At the r²SCAN level, the (10-14) surface of YZnGe in P63/mmc shows an E_surf of 1.2 J m⁻².

At the r²SCAN level, TlSbP2S6(10-1) in #4 shows an E_surf of 0.1 J m⁻².

At the r²SCAN level, the (10-1) surface of Mg4ZrN4 in P-1 shows an E_surf of 1.3 J m⁻².

According to r²SCAN, CaTiB2O6(10-17) in #148 has an E_surf of 0.9 J m⁻².

At the r2SCAN+U level, HfCrSbO6(10-3) in #14 shows an E_surf of 1.4 J m⁻².

According to r²SCAN, TaCs3O4(10-10) in #186 has an E_surf of 0.1 J m⁻².

According to r2SCAN+rVV10, the (111) surface of In3Br4 in Pm-3m (remark: perhaps lowered by a distortion) has an E_surf of 0.1 J m⁻².

At the r²SCAN level, lithium metavanadate(110) in #14 shows an E_surf of 0.4 J m⁻².

According to r²SCAN, Zr2Rh2O7(331) in #227 (remark: may be polar) has an E_surf of 1.4 J m⁻².

According to r²SCAN, ordered Hf0.5Zr0.5RuTe(112) in #115 has an E_surf of 1.4 J m⁻².

At the r2SCAN+rVV10 level, La3SrKTe10(110) in #107 shows an E_surf of 0.5 J m⁻².

According to GGA-PBEsol, the (010) surface of Cr4AlB4 in Immm (no spin) has an E_surf of 2.8 J m⁻².